DFT results

| Formula | Case | Functional | Remark | C_Q(¹⁷O) [MHz] |
|---|---|---|---|---|
| a-InGaZnO4 (cooling rate 270 K/ps) | O atom (bonded to 4 In at 2.11 to 2.39 Å), defect-free, quenched sample 3 | HSE06 on r²SCAN geometries | such values missed their lab check; a learned potential made the glass; the sign means little, as η is near 1 | 2.61 |